Calculated properties

crystal, symmetry, system, theory, remark, ω_max(Γ) [cm-1]
Ga7Au2Sc, #139, -, SevenNet-0 (machine-learned potential), without LO-TO splitting, 174
Mg2In2S3Te2, P-3m1, -, BEEF-vdW, without LO-TO splitting, 365
AsSbSeTe2, #160, -, PET-OMat-S+D3(BJ) (machine-learned potential), without LO-TO splitting, 205
ordered Mg0.25Cd0.25Zn0.5O, #6, +2% biaxial strain in the (010) plane, PBEsol, without LO-TO splitting, 568
GaCa2CuTe4, #121, -, MACE-MPA-0 (machine-learned potential), without LO-TO splitting, 191
Cu2CeSi2, #139, -, PBEsol, without LO-TO splitting, 438
Zr3As4, #220, -, SevenNet-l3i5 (machine-learned potential), without LO-TO splitting, 228
CH3Cl, #14, -, HSE06+D3(BJ), without LO-TO splitting, 3212
GaAl2YN4, #65, -, PBEsol, without LO-TO splitting, 721
Mo2Re2FeCoGa2, P-4m2, -, PET-OMat-S (machine-learned potential), without LO-TO splitting, 243
Sn2NiCoCa, #119, -, PBEsol, without LO-TO splitting, 244
NiBe2BaB2O6F2, #147, -, PET-OMat-S (machine-learned potential), without LO-TO splitting, 1222
PdWZr6, #139, -, SevenNet-0 (machine-learned potential), without LO-TO splitting, 154
TaCaNO2, #123, -, SevenNet-l3i5 (machine-learned potential), without LO-TO splitting, 620
ZrGeSi2O8, #143, -, PET-OMAD-S (machine-learned potential), without LO-TO splitting, 1160
SnPtBa, #198, -, PET-OMat-S (machine-learned potential), without LO-TO splitting, 186
Ag4Ga, I-42m, -, PET-OMat-S (machine-learned potential), without LO-TO splitting, 224
C6H8N2O2, P21/c, at 8 GPa, MACE-MPA-0+D3(BJ) (machine-learned potential), without LO-TO splitting, 3133
Ir3Co4, Immm, -, SevenNet-0 (machine-learned potential), without LO-TO splitting, 212
ZnRhSr2, #11, -, SevenNet-l3i5 (machine-learned potential), without LO-TO splitting, 197
AlCuFe2C, #123, -, r2SCAN, doubtful; without LO-TO splitting, 693
ordered HfRu2Sn0.25Ge0.75, #221, -, PET-OMat-S (machine-learned potential), without LO-TO splitting, 239
Sn2HfS2Se4, #156, -, rev-vdW-DF2, without LO-TO splitting, 310
FeNiAl2, P4/mmm, -, optB86b-vdW, without LO-TO splitting, 388
C3S8, #2, at 1 GPa, rVV10, without LO-TO splitting, 1396
RhPt4, #87, -, SevenNet-l3i5 (machine-learned potential), without LO-TO splitting, 145
AlMoTi2, #123, -, PBEsol, without LO-TO splitting, 316
Pb4Pd3, #166, -, PET-MAD-S 1.6 (machine-learned potential), without LO-TO splitting, 168
ordered Hf2.5Zr0.5N, #5, -, SevenNet-0 (machine-learned potential), without LO-TO splitting, 485
Pt3ReY2Si4, #115, -, HSE06, without LO-TO splitting, 421
Cu3CoSc4, #123, -, LDA, without LO-TO splitting, 281
Ag3Au2, #10, -, EAM (force field), without LO-TO splitting, 166